Calculations on BaCa(SO4)2 (P-3m1) with r²SCAN shifted to the HSE06 gap yield a no(589 nm) of 1.57 and a refractive index along the c axis at 589 nm of 1.59. With r²SCAN+rVV10, we obtain for Sr₂BaSbN (P4/mmm) an ε″ (interband, 3 eV) of 7.1 and an ε″ (interband, 5 eV) of 6.0. With r²SCAN+rVV10, we obtain for C₆H₆ONBr (P2₁) a C 2p orbital occupancy per atom of 2.8, a band center ε_2p − E_VBM of occupied C states of -4.88 eV, a H 1s orbital occupancy per atom of 0.7, a band center ε_1s − E_VBM of occupied H states of -5.74 eV, an O 2p orbital occupancy per atom of 4.8 and a band center ε_2p − E_VBM of occupied O states of -3.16 eV. With r²SCAN+rVV10 shifted to the HSE06 gap, we obtain for TiCr₂O₈ (C2/c) a RI at 589 nm (almost normal to the bc plane) of 2.15, an index of refraction for b-polarized light (589 nm) of 2.34 and a 589 nm refractive index for polarization 8° off the c-axis of 2.36. Calculations on NiPSe₄ (C2/m) with r²SCAN+rVV10 yield an ε″ (interband, 0.5 eV) of 22, an ε″ (interband, 0.75 eV) of 15, an ε″ (interband, 1 eV) of 12, an ε″ (interband, 1.25 eV) of 14, an ε″ (interband, 1.5 eV) of 15 and an ε″ (interband, 2 eV) of 12. With DFT (r2SCAN), we obtain for Ca16Si17N34 (F-43m) a Si 3p orbital occupancy per atom of 1.1, a mean energy of the filled silicon 3p states measured from the Fermi level of -4.87 eV, a N 2p orbital occupancy per atom of 4.6 and a mean energy of the filled nitrogen 2p states measured from the Fermi level of -2.88 eV. Calculations on ScRuSn2 (I4/mmm) with DFT (r2SCAN) yield a density of states at the Fermi level with spin-orbit coupling of 0.39 per eV per atom. With DFT (r2SCAN), we obtain for SnPt₂La₂ (P4/mbm) a compression modulus of 92 GPa. With DFT (r2SCAN), we obtain for Sr2Pd4GaSb3 (P-4m2) a modulus of the gallium nuclear quadrupole coupling e²Qq/h of 16.3 MHz and a Ga NQR frequency ν_NQR (highest line) of 8.16 MHz. With DFT (r2SCAN), we obtain for Ti₂ZrC₃ (P-3m1) a Zr 4d partial density of states at the Fermi level per eV per Zr atom of 0.091, a Ti 3d partial density of states at the Fermi level per eV per Ti atom of 0.12 and a C 2p partial density of states at the Fermi level per eV per C atom of 0.15. With DFT (r2SCAN), we obtain for V6PtAu (Pm-3) a smallest vanadium–vanadium separation d_min of 2.38 Å, a first-neighbor distance r(V–Pt) of 2.70 Å and a first-neighbor distance r(V–Au) of 2.71 Å. With DFT (r2SCAN), we obtain for Rh₂Mg₃Sr₂ (C2/m) a (ρλ)_max (worst transport axis) of 24.2 ×10⁻¹⁶ Ω m². Calculations on Au₄Pd₅V (P4/mmm) with DFT (r2SCAN) yield a cell volume per atom of 15.8 A^3/atom. Calculations on Fr2AgCmF6 (Fm-3m) with r²SCAN shifted to the HSE06 gap yield a long-wavelength index of refraction of 1.60, an electronic part of the relative permittivity (εel) of 2.57, a refractive index at 589 nm of 1.62, a Vd of 65, a threshold energy for direct absorption of 1 per micrometer of 5.18 eV and a theoretical offset of the absorption onset above the band gap of 0.82 eV. Calculations on CaAsO₂I (P2₁/m) with DFT (r2SCAN) yield an energy above the hull (EAH) of 37 meV per atom, a cohesive energy of 4.27 eV atom⁻¹, a crystallographic density Dx of 4.42 g/cm³ and a formation energy E_f calculated with spin–orbit coupling (SOC) of -1.887 eV atom⁻¹. With DFT (r2SCAN), we obtain for Al₂CuPt₂CrTi₂ (P-4m2) a first-neighbor distance r(Ti–Cr) of 2.61 Å, a first-neighbor distance r(Ti–Pt) of 2.61 Å, a first-neighbor distance r(Cr–Al) of 2.64 Å, a first-neighbor distance r(Cu–Al) of 2.64 Å and a first-neighbor distance r(Pt–Al) of 2.64 Å.